Computed values

[DFT (LDA)] thortveitite-type yttrium disilicate, (110) face, 10.7 Å thin film: ionization potential = 6.52 eV
[DFT-HSE06] ScGe2SbS5 (P3m1), sheet, 1 layer (remark: doubtful): ionization potential = 6.58 eV